First-principles data

C5H4Cl2OS2 (C2/c); DD-r2SCANH+SOC; calculated lowest direct bandgap 5.445 eV
CrAs2 (Cmc21); PET-OMat-S (machine-learned potential); formation enthalpy -0.07 eV per atom
Pd3Al (Pm-3m), on the lattice of Pd3Sn; DFT-PBEsol; N(E) within ~0.2 eV of EF 0.883 states/eV per atom; Fermi-surface average of vF 3.213 10⁵ m/s; GH 41.53 GPa; polycrystalline Young's modulus (Hill) 111.0 GPa; elastic stiffness coefficient c11 144.1 GPa; elastic stiffness coefficient c12 96.94 GPa
NiScNO (Pmmm); DFT (r2SCAN); largest single-site spin moment (m_max) 1.488 μB